First-principles data

amorphous Al2O3 with 7.2 OH per nm², AsH3 adsorbed, 1.11 nm² cell by rev-vdW-DF2//r2SCAN+rVV10 (remark: not checked against measurements; one patch of a glass that a learned potential made; the slab has a lower form) => molecular adsorption energy, E(surface + molecule) − E(surface) − E(molecule) -0.34 eV
MAX-phase V2GaC, (11-20) top surface, current in that plane and perpendicular to [1-100], single crystal with fully diffuse surfaces by r2SCAN + a Boltzmann size-effect model (remark: not checked against measurements; its bulk resistivity comes from a calculation that missed its lab check) => thin-film resistivity at 295 K and 5 nm thickness 63.6 μΩ cm, thin-film resistivity at 295 K and 10 nm thickness 52.8 μΩ cm, thin-film resistivity at 295 K and 20 nm thickness 47.3 μΩ cm
zircon-type hafnium orthosilicate, Hf vacancy, net spin 0 μB at charge 0 and 1 μB at charge -1 by DFT (r2SCAN) (remark: one charge is never the lowest (negative U); such values missed their lab check) => Franck–Condon shift dFC in charge state -1, from the geometry of charge state 0 4.08 eV
TaNiP (space group Pnma, orthorhombic), r2SCAN structure, axes b < a < c by LAK => Sharvin conductance per unit area through the (001) plane 0.180 ×10¹⁵ S/m², Sharvin conductance per unit area through the (100) plane 0.171 ×10¹⁵ S/m², Sharvin conductance per unit area through the (010) plane 0.175 ×10¹⁵ S/m², Sharvin conductance per unit area through the (110) plane 0.177 ×10¹⁵ S/m², Sharvin conductance per unit area through the (101) plane 0.182 ×10¹⁵ S/m², Sharvin conductance per unit area through the (011) plane 0.176 ×10¹⁵ S/m²
TS geometry for migration of atomic nitrogen into the RuAl(100) surface terminated by Al, 1.4 N atoms/nm², between its most stable site up to 2.15 Å deep and that 2.15 to 4.3 Å deep by rev-vdW-DF2 => N height above the topmost atoms of the clean surface -1.72 Å, nearest-neighbor N–Al distance 1.79 Å, nearest-neighbor N–Ru distance 1.89 Å, N Bader charge -1.35 e
lone tungsten atom on a free-standing one-layer 1T-SnS2 membrane with two S vacancies, one in each face and as near each other as possible by r2SCAN+rVV10 (remark: not checked against measurements; a trap on the path costs more to leave) => activation energy for penetration of the sheet from the site where it lands 1.47 eV
the gas-phase dissociative electron attachment e⁻ + InMe2(OH) → InMe2⁻ + OH by B2GP-PLYP-D3(BJ)//ωB97X-D3(BJ) (remark: not checked against measurements) => thermodynamic threshold energy at 0 K 2.74 eV
zinc-blende Si0.5Ge0.5 (space group F-43m, cubic), Pt dopant on a Si site, an ordered alloy, net spin 1 μB at charge -1 and 0 μB at charge -2 by HISS (remark: the same atoms are lower as another defect; the spin is unsure; this method missed its lab check) => (1−/2−) level relative to the valence band maximum 1.29 eV, (1−/2−) level's depth below the conduction band minimum 0.07 eV
gaseous InO2, name: indium dioxide by ωB97M-V//ωB97X-D3(BJ) => O 2p component of the MO emptied upon vertical ionization 90 %, In 5p component of the MO emptied upon vertical ionization 7 %, √⟨r²⟩ of the orbital emptied upon vertical ionization 1.4 Å
InGaZnO4 (space group P2/m), Al on Ga's site next to interstitial O, with its cations ordered, in its lowest form at each charge by DFT (r2SCAN) (remark: the supercell may bias an open shell's anisotropy; not checked against measurements) => linear strain dependence of the formation energy under in-plane biaxial tension on (001), defect charge +1, Fermi level pinned at the valence band edge 84 meV/%, dE^f/dε under [100] uniaxial tension, charge state +1, EF = EV 3 meV/%
Si-O bond-breaking step in wet etching of a silylated oxide or low-k film by aqueous HF2⁻ (cluster model SiF3-OSi(CH3)3), 3 further explicit waters, etchant at 1 mol/L, an alternative to the lowest path found, associative path by PBE0-D3(BJ)/SMD//B3LYP-D4 (remark: this method missed its lab check; rough, as a constrained structure stands in for a saddle) => maximum Gibbs energy rise from the reactants or any minimum to a later transition state at 25 °C 34.3 kJ/mol
hafnium triiodide (space group P6_3/mcm, hexagonal) by rev-vdW-DF2 (remark: has imaginary modes) => maximum phonon frequency without LO-TO splitting 167 cm^-1, E_ZPE 0.016 eV atom⁻¹, phonon entropy at 298 K per mole of formula units 201.3 J/(mol K)